{"compound": "monoclinic ordered Ga2S1.5Te1.5", "space_group": "#8", "system": "2D slab, 2 layers thick", "method": "mBEEF", "remark": "doubtful", "work function [eV]": 5.1}
{"compound": "monoclinic Hf2Se3", "space_group": "#15", "system": "(010)-oriented surface, thickness t = 16.7 Å", "method": "LDA", "work function [eV]": 4.3}
{"compound": "monoclinic WSnS4", "space_group": "#8", "system": "2D slab, 4 layers thick", "method": "HSE06", "remark": "doubtful: the result may have an error that comes from the set-up or the analysis", "work function [eV]": 6.1}
{"compound": "tetragonal WIr5Al4", "space_group": "#123", "system": "(101)-oriented surface, thickness t = 11.4 Å", "method": "r²SCAN+D3(BJ)+SOC", "work function [eV]": 4.0}
{"compound": "Ni3GeSi2", "system": "slab cut parallel to the (001) plane, ~8 Å slab cut parallel to {101} of the tetragonal parent structure, with Pd occupying the outermost Ni sites", "method": "r²SCAN", "work function [eV]": 4.4}
{"compound": "NbCo5", "space_group": "Cmmm", "system": "(100) surface, 3.6 Å film", "method": "r²SCAN", "work function [eV]": 4.2}
{"compound": "orthorhombic Sc2PtPdGa4", "space_group": "#38", "system": "(010)-oriented surface, thickness t = 4.2 Å", "method": "PBEsol", "work function [eV]": 4.3}
{"compound": "CaPtAl2", "space_group": "R3m", "system": "(11-20) surface, 10.8 Å film", "method": "LDA+SOC", "work function [eV]": 4.0}